Calculated properties

Crystal & Space group & observed & Functional & Result \\
\hline
MnCr$_{2}$Se$_{4}$ & C2/m, monoclinic & - & HSE06 & computed least direct gap 1.27 eV; computed band gap with spin-orbit coupling 1.25 eV \\
CuMg$_{2}$GaSe$_{4}$ & I$\bar{4}$2m, tetragonal & - & HSE06+D3 & computed least direct gap 2.40 eV; computed band gap with spin-orbit coupling 2.34 eV; density 4.45 g/cm³; energy above competing phases 68 meV/atom \\
Cu$_{2}$CdSiSe$_{3}$S & Cm, monoclinic & - & HSE06 & computed least direct gap 1.68 eV \\
Cu2HgSnSeS3 & Cm & - & HSE06 & computed least direct gap 0.64 eV; computed band gap with spin-orbit coupling 0.63 eV \\
ScMoO4 & Pbcn & - & PBE0 & computed least direct gap 2.34 eV; density 4.96 g/cm³ \\
wurtzite ZnSe & P63mc & band gap 2.8 eV (wurtzite, 0 K, direct) & HSE06 & computed least direct gap 2.52 eV \\
AgAlP2S6 & C2 & - & HSE06 & computed least direct gap 3.17 eV; computed band gap with spin-orbit coupling 2.82 eV \\
olivine-type Ca$_{2}$GeO$_{4}$ & - & - & HSE06 & computed least direct gap 5.56 eV \\